Calculated properties

Within DFT (PBEsol), Chevrel-phase SnMo₆S₈ (r²SCAN geometry) is found to have a ballistic conductance per area (across the (0001) plane) of 0.268 ×10¹⁵ S/m², a ballistic conductance per area (across the (10-10) plane) of 0.237 ×10¹⁵ S/m², a ballistic conductance per area (across the (11-20) plane) of 0.233 ×10¹⁵ S/m² and a ballistic conductance per area (across the (10-11) plane) of 0.257 ×10¹⁵ S/m².
Within RPBE, O substituting for Si in an off-center position in rhodium silicide (space group Pnma, #62) (remark: not checked against measurements) is found to have a formation energy relative to that of O's most stable site (extreme Rh-rich limit, where a native defect costs no energy) of 0.00 eV, a formation energy relative to that of O's most stable site (extreme Si-rich limit, where a native defect costs no energy) of 3.78 eV and a formation energy relative to that of O's most stable site (chemical potentials midway between their two extremes) of 0.94 eV.